{"compound": "intermetallic NdPdTl", "space_group": "P6̄2m, No. 189", "method": "r2SCAN, with a core hole", "site-averaged palladium 3d5/2 XPS binding energy calculated with a core hole [eV]": 336.35, "range of Pd 3d5/2 core-level binding energies across sites [eV]": 0.22}
{"compound": "Cs2Pd5Se6", "space_group": "R-3m", "system": "element: Pd", "method": "r2SCAN, with a core hole", "site-averaged palladium 3d5/2 XPS binding energy calculated with a core hole [eV]": 336.02, "range of Pd 3d5/2 core-level binding energies across sites [eV]": 1.63}
{"compound": "ZrPdBi", "space_group": "F-43m", "system": "element: Pd", "method": "r2SCAN, with a core hole", "site-averaged palladium 3d5/2 XPS binding energy calculated with a core hole [eV]": 337.78, "range of Pd 3d5/2 core-level binding energies across sites [eV]": 0.00}
{"compound": "intermetallic LaPdAl₃", "space_group": "I4mm, No. 107", "system": "element: Pd", "method": "r2SCAN, with a core hole", "site-averaged palladium 3d5/2 XPS binding energy calculated with a core hole [eV]": 336.86, "range of Pd 3d5/2 core-level binding energies across sites [eV]": 0.00}
{"compound": "LaPd₂H₂ (lanthanum palladium hydride)", "space_group": "P6/mmm, No. 191", "method": "r2SCAN, with a core hole", "site-averaged palladium 3d5/2 XPS binding energy calculated with a core hole [eV]": 336.32, "range of Pd 3d5/2 core-level binding energies across sites [eV]": 0.00}
{"compound": "KPd₂Se₃ (potassium palladium selenide)", "space_group": "P3̄m1, No. 164", "system": "element: Pd", "method": "r2SCAN, with a core hole", "site-averaged palladium 3d5/2 XPS binding energy calculated with a core hole [eV]": 336.32, "range of Pd 3d5/2 core-level binding energies across sites [eV]": 0.94}
{"compound": "intermetallic ThPdIn", "space_group": "P6̄2m, No. 189", "system": "element: Pd", "method": "r2SCAN, with a core hole", "site-averaged palladium 3d5/2 XPS binding energy calculated with a core hole [eV]": 336.92, "range of Pd 3d5/2 core-level binding energies across sites [eV]": 0.22}